Calculations on the TiW(0 1 0) surface (Cmmm) (4.5 Å film) with MACE-MPA-0 (machine-learned potential) yield a γ_surf of 2.3 J m⁻².
Calculations on Zn substituting for B in B2Te5 (I4/m) (6.25% Zn) with DFT-PBE (remark: doubtful: the k-points may have missed a band edge, or a crossing of bands) yield a calculated largest eigenvalue gap in the neighborhood of the Fermi level of 0.891 eV.
Calculations on Zr substituting for In in wurtzite InN (P63mc) (1 in 18) with DFT-PBEsol yield a substitution energy E_sub of -3.3 eV.
With DFT-PBE, we obtain for the Co2Cu(1 1 0) surface (I4/mmm) (9.0 Å film) a γ_surf of 2.1 J m⁻².
With HSE06@PBE, we obtain for the monoclinic HfO2(0 1 0) surface (P21/c) (7.7 Å film) a calculated band gap of 3.3 eV. Measurements on bulk HfO2 (monoclinic, P21/c) find a band gap of 5.8 eV.
Calculations on the Sr2GaTaO6(1 0 0) surface (I4/m) (5.5 Å film) with DFT-r2SCAN yield an average nearest-neighbor distance of 1.984 angstrom, a separation of the film's two opposite outermost atomic planes of 4.946 angstrom and a minimum atomic pair distance r_min of 1.800 angstrom.
With DFT-PBE, we obtain for Zn2InGa3O8 (Cm) a mean nearest-neighbour (NN) distance of gallium for a coordination number of 5 of 1.992 angstrom.
Calculations on Ti4PdPt3Sn2Si2 (Cmm2) with AM05 yield a hole conductivity effective mass (directional harmonic mean) of 0.795 m_0.
Calculations on a Li dopant on a Mg site (Li_Mg) in half-Heusler MgCuSn (1 in 8) with DFT-r2SCAN yield a density of states N(E) averaged over approximately E_F ± 0.4 eV of 0.337 states/eV per atom.
With DFT-r2SCAN, we obtain for NiAl5 (P2/m) a density of states N(E) averaged over approximately E_F ± 0.2 eV of 0.354 states/eV per atom.
Calculations on a S dopant on a Se site (S_Se) in a sheet of GeSe (1 in 18) with DFT-PBE yield an ionisation energy of 4.5 eV.
Calculations on a Ti dopant on an In site (Ti_In) in InGa2AlAs4 (P-4m2) (1 in 4) with PW91 yield a total spin magnetic moment of the cell of 1 Bohr magnetons and a largest single-site spin moment (m_max) of 0.956 Bohr magnetons.
With DFT-r2SCAN, we obtain for In4Al2N4AsP (Cm) a calculated band gap of 0.0 eV.
Calculations on the HfTi2NbN4(0 1 0) surface (C2/m) (6.1 Å film) with DFT-PBEsol yield an average nearest-neighbor distance of 2.017 angstrom, a separation of the film's two opposite outermost atomic planes of 4.518 angstrom and a minimum atomic pair distance r_min of 1.951 angstrom.
Calculations on Al4Sb3As (P-43m) with LAK yield a V/N of 29 A^3/atom.
With DFT-PBE, we obtain for the TiGe2O6(0 0 1) surface (C2) (5.9 Å film) a calculated smallest direct gap of 2.832 eV.